Calculated properties

Calculations on LiAg3TiSeS3 (R3m) with DFT-PBEsol yield a mean high-frequency relative permittivity of 6.294 and a long-wavelength refractive index n∞ averaged over polarisation directions of 2.509.
Calculations on Ag2InF5 (Immm) with CAM-B3LYP yield a calculated direct gap Eg,dir of 5.986 eV.
With DFT-PBEsol, we obtain for RbNa2CuO2 (I4/mmm) (on the lattice of CsNa2CuO2) (remark: without LO-TO splitting) a highest optical phonon frequency at Γ of 606 cm^-1.
Calculations on tetragonal zircon BiVO4 (I41/amd) (-1.6% biaxial strain in the (001) plane) with MACE-MPA-0 (machine-learned potential) yield a strain energy of 4.303 meV per atom and an average in-plane stress (tensile positive) of -3.044 GPa.
With DFT-r2SCAN, we obtain for Ga₃AlBAs₅ (R3m, rhombohedral) a wavenumber of the lowest-lying optical phonon at the Brillouin zone centre (negative if imaginary) of 49.53 cm^-1.
With DFT-r2SCAN, we obtain for Ge2Sn3Si2C (Amm2) a mass density of 5.083 g/cm3, an avg. NN distance rNN of 2.312 Å, an a of 4.011 Å, a b-axis lattice constant of 8.128 Å, a c-axis lattice parameter of 11.41 Å and a mean nearest-neighbour (NN) distance of silicon for a coordination number of 2 of 2.368 Å.
With DFT-PBEsol, we obtain for ordered ScGa₀.₅Al₁.₅ (R-3m, rhombohedral) an elastic stiffness c33 of 188.6 GPa, an elastic stiffness c44 of 73.78 GPa, a VRH Poisson's ratio of 0.188, a polycrystalline longitudinal elastic wave velocity vl of 7.069 km s⁻¹, a polycrystalline transverse sound velocity of 4.380 km s⁻¹ and a θD from the mean sound velocity of 554.3 K.
With DFT-r2SCAN, we obtain for V₄N₂AsSb (P-6m2, hexagonal) a volume of 12.4 Å3/atom.